According to a model fitted to full electron-phonon transport (PBEsol, on bands fitted to HSE06's), zinc-blende GaN (carriers: electrons) has a maximum n-type power factor (direction-averaged, from a model fitted to full matrix elements) of 24 μW/(cm K²).
At the a model fitted to full electron-phonon transport (PBEsol, on bands fitted to HSE06's) level, trigonal ZnMg2O3 (P-3m1, no. 164) shows a maximum n-type power factor (direction-averaged, from a model fitted to full matrix elements) of 4.2 μW/(cm K²).